Simulation summary

Crystal  Symmetry  System  Functional  Remark  Result
cubic Au₄PbBi  F-43m  +0.8% biaxial strain in the (001) plane  DFT-PBE  -  DOS near E_F (about ±0.2 eV) 0.360 states/eV per atom; direction-averaged in-plane stress σ_ip (positive for tension) 0.345 GPa
InSe (indium(II) selenide)  -  nanosheet, +2.4% uniaxial strain in its plane, at right angles to a shortest lattice vector  DFT-PBE  -  strain energy 2.534 meV per atom; uniaxial stress (tension positive) 1.099 N/m
cubic Te (tellurium)  Pm-3m  -  PBE+D3(BJ)  doubtful  relative total energy (C2/m phase taken as zero) -0.02 meV per atom
MoSeTe  P-6m2  +5.4% shear strain between [11-20] and [1-100]  DFT-PBEsol  doubtful: the gap is so narrow that the bands may be crossed or inverted  calculated energy band gap 0.1 eV
tetragonal PtCu  P4mm  -3% uniaxial strain along [100]  MEAM (force field)  -  strain energy 6.492 meV per atom; uniaxial stress (tension positive) -5.445 GPa
Ti2MnRu  P4/mmm  -  DFT-r2SCAN  -  total magnetic moment per atom 0.1 μB per atom
Fe9NiPd2  P4/mmm  -  DFT-PBEsol  -  DOS near E_F (about ±0.4 eV) 0.989 states/eV per atom; spin polarisation in the vicinity of the Fermi level -53.82 %; largest local magnetic moment (spin contribution) 2.795 μB
monoclinic Pb₂ZrSnO₆  Cm  -  SevenNet-0+D3(BJ) (machine-learned potential)  -  lowest optical-branch frequency at the BZ center (negative for an imaginary mode) -84.51 1/cm
tetragonal Pb₂Sn₂TeSSe₂  P4/mmm  -0.75% biaxial strain in the (100) plane  DFT-r2SCAN  -  strain energy 0.998 meV per atom; direction-averaged in-plane stress σ_ip (positive for tension) -0.732 GPa
In2AlPAs2  Imm2  -  DFT-r2SCAN  -  a-axis lattice constant 4.150 Å; unit-cell parameter b 12.52 Å; lattice parameter c 5.888 Å; theoretical density 4.751 g/cm^3; average nearest-neighbor distance 2.480 Å; smallest first-neighbour distance of arsenic 2.450 Å
trigonal CaMg₂AsBi  P3m1  -  DFT-PBEsol  -  calculated E_g^dir 0.572 eV
V2W2CN3  Pmm2  -1% biaxial strain in the (001) plane  optB88-vdW  -  V/N 10 Å³ per atom